First-principles data

1. hydroxyl-covered monoclinic ZrO2(-111) with a bridging OH density of 4.5 × 10¹⁴ cm⁻², surface Zr atom (bonded to 6 O, and to O of the adsorbate; 1.6 Å below the adsorbate-free surface's top heavy atom; one of 2 alike) beside intact adsorbed Si(OEt)4, θ = 0.75 nm⁻²: PBEsol ΔSCF on r2SCAN+rVV10 geometries (remark: its lab check passed, but had no case like this; a bond of the surface opens; less sure for a transition metal in a compound) core-level Zr 3d5/2 binding-energy shift (relative to the substrate's own line) 0.10 eV